Computed values

When the reaction La-O + NH3 → La-NH2 + H-O of one molecule with one La-O bond in amorphous La2O3 (at one 2.36 Å bond picked as typical, with the attacked La bonded to 6 O, and the leaving O to 4 La at angles of 100°, 120° and 133° to the bond, in the product) is calculated with r²SCAN+rVV10 (remark: a learned potential made the glass; other bonds change too; the attacked bond doesn't fully break), the Bader charge of the attacked La is 2.04 e, the Bader charge of the leaving O is -1.40 e, the Bader charge of the molecule's N is -1.50 e and the Bader charge of the transferred H is 0.62 e.